DFT results

| Formula | System | Functional | Remark | Result |
|---|---|---|---|---|
| a-Ta2O5 slab with 4.7 surface OH per nm² | reaction HfCp(OMe)3 → HfC8H14O3(H)* (in which the surface's O-H bond parts, with what it took from the surface in brackets; HfCp(OMe)3 = (cyclopentadienyl)trimethoxohafnium), 1.27 nm² supercell | rev-vdW-DF2//r2SCAN+rVV10 | r2SCAN+rVV10 missed its lab check on barriers; from a constrained structure, not a true saddle; one patch of a glass that a learned potential made; the slab has a lower form | transition-state energy relative to the separated reactants -1.85 eV |
| methylated a-SiO2 representing SiOCH, with surface densities of 2.8 nm⁻² for Si-CH3 and 1.4 nm⁻² for OH | reaction [CH3O3S]* + Ru(EtCp)2 → EtCp* + [CH3O3S]Ru(EtCp) (Ru(EtCp)2 = bis(ethylcyclopentadienyl)ruthenium) at a full inhibitor layer of methanesulfonic acid (bound by MeSO3H + OH* → CH3SO3* + H2O; 0.7 per nm²), 1.45 nm² supercell | HSE06-D3(BJ)//r2SCAN+rVV10 | not checked against measurements; a higher saddle may lie on the way; from a constrained structure, not a true saddle; one patch of a glass that a learned potential made; the slab may have a lower form | transition-state energy relative to the separated reactants 3.54 eV; barrier height measured from the adsorbed state 4.31 eV |